{"compound": "tetragonal intermetallic TaNb2Mo3", "space_group": "P4/mmm", "method": "DFT-HSE06", "heat of formation [eV per atom]": -0.16}
{"compound": "tetragonal strontium iron cobalt silicide (SrFeCoSi2)", "space_group": "I-4m2", "system": "biaxially strained by +1.5% in the (001) plane", "method": "HISS", "DOS within ~0.2 eV of EF [states/eV per atom]": 0.262, "strain energy per atom [meV/atom]": 6.698, "half-trace of the in-plane stress tensor (compression negative) [GPa]": 4.204}
{"compound": "rhombohedral indium gallium aluminum nitride (InGa4Al3N8)", "space_group": "R3m", "method": "PET-OMat-S (machine-learned potential)", "minimum optical phonon frequency ω_min at the Γ point (imaginary modes negative) [cm^-1]": 56.61, "directionally averaged lattice thermal conductivity κL at 300 K [W/m-K]": 70.32, "lattice thermal conductivity perpendicular to the c axis at 300 K [W/m-K]": 90.64, "c-axis lattice thermal conductivity at 300 K [W/m-K]": 29.68, "Tr(κL)/3 at 300 K with zero isotopic mass variance [W/m-K]": 76.89}
{"compound": "Nb2PtPd", "space_group": "I4/mmm", "method": "WC", "DOS within ~0.2 eV of EF [states/eV per atom]": 0.715, "mean Fermi velocity ⟨vF⟩ [10⁵ m/s]": 5.399}